- ZrCd₂N₂ (P-3m1): DFT (r2SCAN) ρ 7.720 g/cm³, mean nearest-neighbour (NN) spacing 2.334 Å, a-axis length 3.308 Å, length of lattice vector c 7.807 Å, ⟨d_NN⟩ (Cd site, 3-fold coordination) 2.489 Å
- Pb₄Se₃Te (C2/m): hybrid DFT (HSE06) ρ 8.091 g/cm³, mean nearest-neighbour (NN) spacing 3.108 Å, a-axis length 14.68 Å, unit-cell edge length b 4.423 Å, length of lattice vector c 7.658 Å, lattice parameter β (conventional cell) 99.97 deg
- W2IrPt (P4/mmm): DFT (r2SCAN) ρ 20.83 g/cm³, mean nearest-neighbour (NN) spacing 2.732 Å, a-axis length 3.864 Å, length of lattice vector c 4.032 Å, ⟨d_NN⟩ (Ir site, 12-fold coordination) 2.772 Å
- InCsO₂ (R3m): DFT (r2SCAN) ρ 6.761 g/cm³, mean nearest-neighbour (NN) spacing 2.437 Å, a-axis length 3.418 Å, length of lattice vector c 20.37 Å, ⟨d_NN⟩ (Cs site, 6-fold coordination) 3.025 Å
- ZnCs₂H₄ (I4/mmm): DFT (r2SCAN) ρ 4.322 g/cm³, mean nearest-neighbour (NN) spacing 2.171 Å, a-axis length 4.231 Å, length of lattice vector c 14.39 Å, ⟨d_NN⟩ (Zn site, 6-fold coordination) 1.976 Å
- ZnPdSr₂ (R3m): DFT (r2SCAN) ρ 4.316 g/cm³, mean nearest-neighbour (NN) spacing 2.907 Å, a-axis length 4.416 Å, length of lattice vector c 23.71 Å, ⟨d_NN⟩ (Pd site, 3-fold coordination) 2.550 Å
- α-tin, -0.5% biaxial strain in the (110) plane: DFT (r2SCAN) ρ 5.608 g/cm³, mean nearest-neighbour (NN) spacing 2.834 Å, shortest Sn–neighbor distance in the first coordination shell 2.834 Å, longest Sn bond length in the first coordination shell 2.840 Å, lattice strain Δd/d_0 of the (110) planes 0.315 % [experimental value: unstrained Sn (grey tin, Fd-3m): density 5.75 g/cm³ (293 K)]
- Al₂CdSe₃Te (P1): DFT (r2SCAN) ρ 4.523 g/cm³, mean nearest-neighbour (NN) spacing 2.473 Å, a-axis length 5.896 Å, unit-cell edge length b 5.987 Å, length of lattice vector c 6.834 Å, average distance between Al and its 4 nearest neighbours 2.460 Å
- HfGe₂TiO₈ (Cmm2): DFT (r2SCAN) ρ 6.657 g/cm³, mean nearest-neighbour (NN) spacing 1.917 Å, a-axis length 6.396 Å, unit-cell edge length b 6.478 Å, length of lattice vector c 6.016 Å, ⟨d_NN⟩ (Ge site, 6-fold coordination) 1.911 Å
- PtCr (P4/mmm): DFT-PBEsol (remark: not the ground state) ρ 15.55 g/cm³, mean nearest-neighbour (NN) spacing 2.635 Å, a-axis length 2.635 Å, length of lattice vector c 3.799 Å, ⟨d_NN⟩ (Cr site, 12-fold coordination) 2.653 Å
- Cd₂Sn₂STe₂Se (Pm): r2SCAN+rVV10 ρ 6.286 g/cm³, mean nearest-neighbour (NN) spacing 2.796 Å, a-axis length 4.301 Å, unit-cell edge length b 4.219 Å, length of lattice vector c 12.06 Å, lattice parameter β (conventional cell) 91.21 deg
- In2Ga2AlAs5 (Imm2): DFT (r2SCAN) ρ 5.136 g/cm³, mean nearest-neighbour (NN) spacing 2.491 Å, a-axis length 4.127 Å, unit-cell edge length b 20.64 Å, length of lattice vector c 5.849 Å, average distance between As and its 4 nearest neighbours 2.532 Å
- CoPtMo₂ (Pmm2): DFT (r2SCAN) ρ 13.22 g/cm³, mean nearest-neighbour (NN) spacing 2.671 Å, a-axis length 2.683 Å, unit-cell edge length b 4.347 Å, length of lattice vector c 4.804 Å, ⟨d_NN⟩ (Co site, 12-fold coordination) 2.699 Å
- BeHg3Te4 (I-42m): hybrid DFT (HSE06) ρ 7.400 g/cm³, mean nearest-neighbour (NN) spacing 2.602 Å, a-axis length 6.325 Å, length of lattice vector c 12.58 Å, average distance between Hg and its 4 nearest neighbours 2.836 Å
- TiZrGe (P4/nmm): DFT (r2SCAN) ρ 6.464 g/cm³, mean nearest-neighbour (NN) spacing 2.741 Å, a-axis length 3.828 Å, length of lattice vector c 7.422 Å, shortest Ti nearest-neighbor distance 2.707 Å
- ZnRb₂O₂ (I4/mmm): DFT (r2SCAN) ρ 3.860 g/cm³, mean nearest-neighbour (NN) spacing 2.174 Å, a-axis length 4.124 Å, length of lattice vector c 13.57 Å, ⟨d_NN⟩ (Rb site, 5-fold coordination) 2.925 Å
- Zn2SSe (P-4m2): DFT (r2SCAN) ρ 4.763 g/cm³, mean nearest-neighbour (NN) spacing 2.372 Å, a-axis length 3.904 Å, length of lattice vector c 5.531 Å, shortest Zn nearest-neighbor distance 2.352 Å
- gamma-silicon nitride (Fd-3m), +2.4% uniaxial strain along [001]: DFT (r2SCAN) ρ 3.985 g/cm³, mean nearest-neighbour (NN) spacing 1.807 Å, shortest Si–neighbor distance in the first coordination shell 1.781 Å, longest Si bond length in the first coordination shell 1.914 Å, mean transverse strain ε_trans -0.592 % [experimental value: unstrained Si3N4 (cubic spinel, Fd-3m): density 4 g/cm³ (X-ray density, X-ray diffraction)]
- Mo₂V₂SSe₇ (P3m1): r2SCAN+rVV10 ρ 6.010 g/cm³, mean nearest-neighbour (NN) spacing 2.488 Å, a-axis length 3.299 Å, length of lattice vector c 25.75 Å, ⟨d_NN⟩ (V site, 6-fold coordination) 2.481 Å
- Nb₃Ge₅As (C2): DFT (r2SCAN) ρ 8.146 g/cm³, mean nearest-neighbour (NN) spacing 2.649 Å, a-axis length 4.995 Å, unit-cell edge length b 8.655 Å, length of lattice vector c 6.761 Å, lattice parameter β (conventional cell) 90.49 deg
- Ir₆MoZr (P4/mmm): DFT (r2SCAN) ρ 18.62 g/cm³, mean nearest-neighbour (NN) spacing 2.715 Å, a-axis length 5.540 Å, length of lattice vector c 3.896 Å, ⟨d_NN⟩ (Mo site, 12-fold coordination) 2.734 Å
- Pt3Pd5 (R-3m): DFT (r2SCAN) ρ 15.44 g/cm³, mean nearest-neighbour (NN) spacing 2.766 Å, a-axis length 5.532 Å, length of lattice vector c 13.60 Å, ⟨d_NN⟩ (Pd site, 12-fold coordination) 2.770 Å
- CuPdLaCa (F-43m): DFT (r2SCAN) ρ 6.247 g/cm³, mean nearest-neighbour (NN) spacing 3.111 Å, a-axis length 7.185 Å, ⟨d_NN⟩ (Pd site, 8-fold coordination) 3.111 Å
- Mn₃Mo₂Si (R-3m): DFT (r2SCAN) ρ 8.380 g/cm³, mean nearest-neighbour (NN) spacing 2.512 Å, a-axis length 4.745 Å, length of lattice vector c 11.73 Å, ⟨d_NN⟩ (Mo site, 16-fold coordination) 2.822 Å
- Ru₃Mo (I4/mmm): DFT (r2SCAN) ρ 11.80 g/cm³, mean nearest-neighbour (NN) spacing 2.699 Å, a-axis length 3.817 Å, length of lattice vector c 7.707 Å, ⟨d_NN⟩ (Mo site, 12-fold coordination) 2.708 Å
- PbZnAg₂Te₄ (I-42m): DFT (r2SCAN) ρ 6.279 g/cm³, mean nearest-neighbour (NN) spacing 2.722 Å, a-axis length 6.381 Å, length of lattice vector c 12.97 Å, ⟨d_NN⟩ (Pb site, 4-fold coordination) 2.938 Å
- RhLi (P-6m2): DFT (r2SCAN) ρ 6.974 g/cm³, mean nearest-neighbour (NN) spacing 2.644 Å, a-axis length 2.644 Å, ⟨d_NN⟩ (Li site, 12-fold coordination) 2.644 Å [experimental value: a = 2.649, c = 4.359 Å (RhLi type)]
- Zn₂Mg₂S₃Te (R3m): DFT (r2SCAN) ρ 3.575 g/cm³, mean nearest-neighbour (NN) spacing 2.415 Å, a-axis length 4.022 Å, length of lattice vector c 40.10 Å, ⟨d_NN⟩ (Mg site, 4-fold coordination) 2.573 Å
- HgCd₂S₃ (P3m1): DFT (r2SCAN) ρ 5.638 g/cm³, mean nearest-neighbour (NN) spacing 2.549 Å, a-axis length 4.171 Å, length of lattice vector c 10.20 Å, ⟨d_NN⟩ (S site, 4-fold coordination) 2.553 Å
- Y3LuZn2In2 (P-4m2): DFT-PBEsol ρ 7.110 g/cm³, mean nearest-neighbour (NN) spacing 3.108 Å, a-axis length 5.092 Å, length of lattice vector c 7.225 Å, average distance between Y and its 8 nearest neighbours 3.129 Å, average distance between Lu and its 8 nearest neighbours 3.099 Å
- ZrV₂N (Cmmm): DFT (r2SCAN) ρ 6.438 g/cm³, mean nearest-neighbour (NN) spacing 2.068 Å, a-axis length 4.578 Å, unit-cell edge length b 8.027 Å, length of lattice vector c 2.908 Å, ⟨d_NN⟩ (V site, 2-fold coordination) 1.995 Å
- VZnCuO₄ (Cmcm): DFT (r2SCAN) ρ 5.273 g/cm³, mean nearest-neighbour (NN) spacing 1.810 Å, a-axis length 5.711 Å, unit-cell edge length b 8.652 Å, length of lattice vector c 6.217 Å, average distance between Zn and its 6 nearest neighbours 2.106 Å